First-principles data

[r2SCAN] PbBiFeTiO6 [Imm2, orthorhombic], biaxial ε_∥ = -0.5%, (100) plane: hole effective mass (harmonic mean over directions) = 0.538 m₀, largest atomic spin magnetic moment = 4.022 Bohr magnetons, total energy per atom referenced to zero strain = 0.590 meV atom⁻¹, average in-plane normal stress (+ tensile, − compressive) = -1.010 GPa
[LAK] SnSi2Ge3 [Cm, monoclinic], Cm ordered phase: hole effective mass (harmonic mean over directions) = 0.113 m₀, energy per atom referenced to the Imm2 atomic arrangement = 17.77 meV atom⁻¹
[PBE] Mg4GeSiO8 [P3m1, trigonal]: hole effective mass (harmonic mean over directions) = 3.572 m₀
[r2SCAN+D4] tetragonal bismuth oxybromide [P4/nmm, tetragonal], under uniaxial strain of +1.5% in the [100] direction (remark: doubtful): hole effective mass (harmonic mean over directions) = 1.068 m₀